{"formula": "PdTe", "sg": "R-3m", "xc": "r2SCAN+rVV10", "states at the Fermi level per eV per atom of its element (Pd 4d)": 0.26, "states at the Fermi level per eV per atom of its element (Te 5s)": 0.023, "states at the Fermi level per eV per atom of its element (Te 5p)": 0.63}
{"formula": "Hf₂NbZn", "sg": "P4/mmm", "xc": "r2SCAN", "states at the Fermi level per eV per atom of its element (Hf 5d)": 1.04, "states at the Fermi level per eV per atom of its element (Nb 4d)": 1.31, "states at the Fermi level per eV per atom of its element (Zn 3d)": 0.021}
{"formula": "La₆PSe₂S₃", "sg": "C2/m", "xc": "r2SCAN+rVV10", "states at the Fermi level per eV per atom of its element (La 5d)": 0.71, "states at the Fermi level per eV per atom of its element (La 4f)": 0.16, "states at the Fermi level per eV per atom of its element (P 3p)": 0.098, "states at the Fermi level per eV per atom of its element (Se 4p)": 0.064, "states at the Fermi level per eV per atom of its element (S 3p)": 0.053}
{"formula": "La10US16", "sg": "P-4", "xc": "r2SCAN", "states at the Fermi level per eV per atom of its element (La 5d)": 0.53, "states at the Fermi level per eV per atom of its element (La 4f)": 0.16, "states at the Fermi level per eV per atom of its element (U 6d)": 0.35, "states at the Fermi level per eV per atom of its element (U 5f)": 0.58, "states at the Fermi level per eV per atom of its element (S 3p)": 0.040}
{"formula": "Y₅Pd₄Zn", "sg": "P4/mmm", "xc": "r2SCAN", "states at the Fermi level per eV per atom of its element (Y 4d)": 0.73, "states at the Fermi level per eV per atom of its element (Pd 4d)": 0.19, "states at the Fermi level per eV per atom of its element (Zn 3d)": 0.015}
{"formula": "Pd₁₂PtCu₆", "sg": "R3̄", "xc": "r2SCAN", "states at the Fermi level per eV per atom of its element (Pd 4d)": 1.38, "states at the Fermi level per eV per atom of its element (Pt 5d)": 1.75, "states at the Fermi level per eV per atom of its element (Cu 3d)": 0.37}
{"formula": "Tl₃NpTi₂Te₆", "sg": "C2/m", "xc": "r2SCAN+rVV10", "states at the Fermi level per eV per atom of its element (Te 5p)": 0.004}
{"formula": "Mg2Au9", "sg": "C2/m", "xc": "r2SCAN", "states at the Fermi level per eV per atom of its element (Au 5d)": 0.065}